First-principles data

Compound  Space group  System  Functional  Result
Al2HfSe5  P21/m  -  r2SCAN+rVV10  formation energy -1.18 eV per atom
F7FeNi2  P21  -  r2SCAN+U  largest atomic moment 3.97 μB; magnetisation 0.00 T; lead of parallel spins over the best other order -40 meV per magnetic atom
NiAs-type vanadium monotelluride  -  -  HSE06  mean altermagnetic splitting in HSE06 0.145 eV
MgNi3O6  Cmmm  -  r2SCAN  formation energy -1.39 eV per atom
HfNbSi2  P21/c  no spin  r2SCAN  density 8.30 g/cm³; cohesive energy 6.15 eV/atom; states at Fermi level 0.386 per eV per atom
S8Sc5Zr2  I4/mmm  -  r2SCAN+rVV10  density 3.97 g/cm³; energy above competing phases 81 meV/atom; cohesive energy 5.92 eV/atom; states at Fermi level 0.51 per eV per atom
GdO4Ru  Pc  -  r2SCAN  largest atomic moment 6.83 μB; magnetisation 0.00 T; lead of parallel spins over the best other order -57 meV per magnetic atom
Fe5LaP3  Cmcm  -  r2SCAN  volume 14.4 Å³ per atom